Simulation summary

With r2SCAN+rVV10, we obtain for Lu2Mn2Se5 [C2/m] an E_form of -1.5 eV atom⁻¹.
Calculations on Sc2Ti2MnRh5 [#166] with DFT-r2SCAN yield an E_form of -0.9 eV atom⁻¹.
Calculations on YbHCl [P4/nmm] with DFT-r2SCAN yield an E_form of -1.7 eV atom⁻¹.
Calculations on NaMn3B2O9 [C2/m] with DFT-r2SCAN yield an E_form of -2.1 eV atom⁻¹.
With DFT-r2SCAN, we obtain for CrMoF6 [#14] an E_form of -2.8 eV atom⁻¹.
Calculations on Ti3Se3SBr4 [#6] with r2SCAN+rVV10 yield an E_form of -1.3 eV atom⁻¹.
With DFT-r2SCAN, we obtain for Ni2OsIr3 [#123] an E_form of 0.0 eV atom⁻¹.
Calculations on CaLuRu2B4 [#11] with DFT-r2SCAN yield an E_form of -0.5 eV atom⁻¹.
Calculations on Li2Cu5S5 [P3m1] with DFT-PBEsol yield an E_form of -0.5 eV atom⁻¹.
Calculations on CaHgSn [P63mc] with DFT-r2SCAN yield an E_form of -0.6 eV atom⁻¹.
With DFT-PBEsol, we obtain for Pa2OsAs [#166] an E_form of -0.6 eV atom⁻¹.
As measured, MgO (Fm-3m) has a formation enthalpy of -601.7 kJ/mol (298.15 K, coarse-grained). Calculations on periclase (MgO) (no spin) with DFT-r2SCAN yield an E_form of -3.0 eV atom⁻¹.
With DFT-r2SCAN, we obtain for Sc2Pt2Al [#71] an E_form of -1.2 eV atom⁻¹.
With r2SCAN+U, we obtain for Bi4NiCoO8 [#32] an E_form of -1.3 eV atom⁻¹.
Calculations on SrB2O4 [#5] with DFT-PBE yield an E_form of -2.7 eV atom⁻¹.
With DFT-r2SCAN, we obtain for Mg2InGaO5 [#186] an E_form of -2.4 eV atom⁻¹.
Calculations on LaNi2Sn2 [#11] with DFT-r2SCAN yield an E_form of -0.6 eV atom⁻¹.
Calculations on TlLuF4 [#140] with DFT-r2SCAN yield an E_form of -3.5 eV atom⁻¹.
With DFT-r2SCAN, we obtain for TiVGe [P4/nmm] an E_form of -0.6 eV atom⁻¹.
Calculations on Os3Ir2Cu [P-6m2] with DFT-r2SCAN yield an E_form of 0.0 eV atom⁻¹.
Measurements on UO2(SeO3) (P21/m) find a formation enthalpy of -1522.2 kJ/mol (298.15 K). With r2SCAN+rVV10, we obtain for UO2(SeO3) [#11] an E_form of -2.2 eV atom⁻¹.
Calculations on YbBeGe [P4/nmm] with DFT-r2SCAN yield an E_form of -0.5 eV atom⁻¹.
With r2SCAN+rVV10, we obtain for Sr4PbO5 [P21/m] an E_form of -2.7 eV atom⁻¹.
Calculations on NiCo2O4 [#91] with r2SCAN+U yield an E_form of -1.2 eV atom⁻¹.